Calculated properties

hexagonal NiMnGe [P6_3/mmc], udud magnetic order
functional: WC
largest spin moment on one atom: 2.891 μB
energy relative to the parallel start: 78.42 meV per Mn atom